Task: estimate the r2SCAN + spin-orbit coupling result for free holes in InGaO3 II.
Answer: highest power factor over relaxation time (300 K) 31 ×10¹⁰ W/(m K² s), highest power factor over relaxation time (600 K) 58 ×10¹⁰ W/(m K² s) and highest power factor over relaxation time (900 K) 67 ×10¹⁰ W/(m K² s)

Q: What does r2SCAN + spin-orbit coupling give for electron carriers in Y2Mo4O15 (P21/c, #14)?
A: The highest power factor over relaxation time (600 K) is 3.0 ×10¹⁰ W/(m K² s) and the highest power factor over relaxation time (900 K) is 2.9 ×10¹⁰ W/(m K² s).

Task: estimate the HSE06 + spin-orbit coupling result for electron carriers in ReP3 (Pnma, #62).
Answer: highest power factor over relaxation time (300 K) 10 ×10¹⁰ W/(m K² s), highest power factor over relaxation time (600 K) 33 ×10¹⁰ W/(m K² s) and highest power factor over relaxation time (900 K) 57 ×10¹⁰ W/(m K² s)

Task: estimate the r2SCAN + spin-orbit coupling result for free holes in InS (P-6m2, #187).
Answer: highest power factor over relaxation time (900 K) 26 ×10¹⁰ W/(m K² s)

Q: What does HSE06 + spin-orbit coupling give for electron carriers in FePS (P21/c, #14)?
A: The highest power factor over relaxation time (300 K) is 7.2 ×10¹⁰ W/(m K² s), the highest power factor over relaxation time (600 K) is 21 ×10¹⁰ W/(m K² s) and the highest power factor over relaxation time (900 K) is 36 ×10¹⁰ W/(m K² s).

Q: What does HSE06 + spin-orbit coupling give for free holes in WMo2Se2S4 (P3m1, #156)?
A: The highest power factor over relaxation time (300 K) is 4.7 ×10¹⁰ W/(m K² s), the highest power factor over relaxation time (600 K) is 12 ×10¹⁰ W/(m K² s) and the highest power factor over relaxation time (900 K) is 24 ×10¹⁰ W/(m K² s).

Task: estimate the HSE06 + spin-orbit coupling result for holes in Y4C7 (P21/c).
Answer: highest power factor over relaxation time (300 K) 5.9 ×10¹⁰ W/(m K² s), highest power factor over relaxation time (600 K) 18 ×10¹⁰ W/(m K² s) and highest power factor over relaxation time (900 K) 31 ×10¹⁰ W/(m K² s)

Task: estimate the HSE06 + spin-orbit coupling result for electron carriers in GaNbO4 (I-4, #82).
Answer: highest power factor over relaxation time (with a coefficient of at least 100 microvolt per K, 300 K) 7.6 ×10¹⁰ W/(m K² s)

Q: What does HSE06 + spin-orbit coupling give for electron carriers in tetragonal Mg2TiO4?
A: The highest power factor over relaxation time (900 K) is 18 ×10¹⁰ W/(m K² s).

Task: estimate the r2SCAN + spin-orbit coupling result for free holes in X2-Y2SiO5.
Answer: highest power factor over relaxation time (600 K) 14 ×10¹⁰ W/(m K² s) and highest power factor over relaxation time (900 K) 15 ×10¹⁰ W/(m K² s)

Q: What does r2SCAN + spin-orbit coupling give for free holes in Sb4S3 (R-3m, #166) (remark: The undoped crystal's own electrons and holes change the coefficient by 10 μV/K or more up to 10²⁰ per cm³ at 300 K, up to 10²¹ at 600 K and up to 10²¹ at 900 K, and the second set's often at heavier doping and lower temperature too. Those values, of which some even have their sign reversed, hang on the overlap, and on giving electrons and holes the same relaxation time. r2SCAN can close a real gap. HSE06 gives these bands no gap)?
A: The highest power factor over relaxation time (300 K) is 2.6 ×10¹⁰ W/(m K² s), the highest power factor over relaxation time (600 K) is 4.2 ×10¹⁰ W/(m K² s) and the highest power factor over relaxation time (900 K) is 2.3 ×10¹⁰ W/(m K² s).

Q: What does HSE06 + spin-orbit coupling give for holes in SrIn2N2 (P63/mmc)?
A: The highest power factor over relaxation time (600 K) is 18 ×10¹⁰ W/(m K² s) and the highest power factor over relaxation time (900 K) is 35 ×10¹⁰ W/(m K² s).

Q: What does HSE06 + spin-orbit coupling give for free holes in Ba2Sc2O5 (P4/mmm, #123)?
A: The highest power factor over relaxation time (300 K) is 8.7 ×10¹⁰ W/(m K² s), the highest power factor over relaxation time (600 K) is 26 ×10¹⁰ W/(m K² s) and the highest power factor over relaxation time (900 K) is 43 ×10¹⁰ W/(m K² s).

Q: What does HSE06 + spin-orbit coupling give for free holes in ZnTe (P63mc, #186)?
A: The highest power factor over relaxation time (300 K) is 4.4 ×10¹⁰ W/(m K² s), the highest power factor over relaxation time (600 K) is 12 ×10¹⁰ W/(m K² s) and the highest power factor over relaxation time (900 K) is 20 ×10¹⁰ W/(m K² s).

Q: What does r2SCAN + spin-orbit coupling give for electron carriers in SrP8N14 (Cmcm, #63)?
A: The highest power factor over relaxation time (900 K) is 18 ×10¹⁰ W/(m K² s).

Task: estimate the r2SCAN + spin-orbit coupling result for free holes in HfTe5 (Cmcm, #63) (remark: The undoped crystal's own electrons and holes change the coefficient by 10 μV/K or more up to 10¹⁹ per cm³ at 300 K, up to 10²⁰ at 600 K and up to 10²⁰ at 900 K, and the second set's often at heavier doping and lower temperature too. Those values, of which some even have their sign reversed, hang on the overlap, and on giving electrons and holes the same relaxation time. r2SCAN can close a real gap. HSE06 gives these bands a gap of 0.06 eV).
Answer: highest power factor over relaxation time (600 K) 28 ×10¹⁰ W/(m K² s)

Task: estimate the r2SCAN + spin-orbit coupling result for free holes in GeAs4Se7 (P-3m1, #164) (remark: The undoped crystal's own electrons and holes change the coefficient by 10 μV/K or more up to 10¹⁹ per cm³ at 600 K and up to 10²⁰ at 900 K, and the second set's often at heavier doping and lower temperature too. Those values, of which some even have their sign reversed, hang on the gap, and on giving electrons and holes the same relaxation time. r2SCAN usually makes a gap too narrow. HSE06 gives these bands a gap of 0.66 eV).
Answer: highest power factor over relaxation time (300 K) 24 ×10¹⁰ W/(m K² s), highest power factor over relaxation time (600 K) 34 ×10¹⁰ W/(m K² s) and highest power factor over relaxation time (900 K) 44 ×10¹⁰ W/(m K² s)

Q: What does r2SCAN + spin-orbit coupling give for holes in SrZr4(AsO4)6 (R-3) (remark: The holes are so heavy that they may hop rather than move in bands, which the calculation assumes)?
A: The highest power factor over relaxation time (300 K) is 2.8 ×10¹⁰ W/(m K² s), the highest power factor over relaxation time (600 K) is 2.7 ×10¹⁰ W/(m K² s) and the highest power factor over relaxation time (900 K) is 3.2 ×10¹⁰ W/(m K² s).

Task: estimate the HSE06 + spin-orbit coupling result for electron carriers in WSeS (P-3m1, #164).
Answer: highest power factor over relaxation time (300 K) 8.9 ×10¹⁰ W/(m K² s), highest power factor over relaxation time (600 K) 18 ×10¹⁰ W/(m K² s) and highest power factor over relaxation time (900 K) 28 ×10¹⁰ W/(m K² s)

Task: estimate the r2SCAN + spin-orbit coupling result for free holes in 6H-SiC (P63mc, #186).
Answer: highest power factor over relaxation time (600 K) 32 ×10¹⁰ W/(m K² s) and highest power factor over relaxation time (900 K) 56 ×10¹⁰ W/(m K² s)

Task: estimate the HSE06 + spin-orbit coupling result for electron carriers in γ-In2Se3.
Answer: highest power factor over relaxation time (300 K) 1.6 ×10¹⁰ W/(m K² s)

Q: What does r2SCAN + spin-orbit coupling give for free holes in Ca2Ge7O16 (P-4b2, #117) (remark: The holes are so heavy that they may hop rather than move in bands, which the calculation assumes)?
A: The highest power factor over relaxation time (300 K) is 6.7 ×10¹⁰ W/(m K² s).

Q: What does r2SCAN + spin-orbit coupling give for electron carriers in C5H6BiCl4N (Cc, #9)?
A: The highest power factor over relaxation time (600 K) is 6.3 ×10¹⁰ W/(m K² s) and the highest power factor over relaxation time (900 K) is 6.5 ×10¹⁰ W/(m K² s).

Q: What does HSE06 + spin-orbit coupling give for free holes in Sb3O4F (P21/c, #14)?
A: The highest power factor over relaxation time (300 K) is 5.0 ×10¹⁰ W/(m K² s), the highest power factor over relaxation time (600 K) is 10 ×10¹⁰ W/(m K² s) and the highest power factor over relaxation time (900 K) is 16 ×10¹⁰ W/(m K² s).